DFT results

ZnBeGe₂N₄ (space group I4̄) by r2SCAN → shallow-donor binding energy in the hydrogenic effective-mass approximation 41.9 meV, effective donor Bohr radius aD 17.7 Å, static dielectric constant for point-charge screening 9.7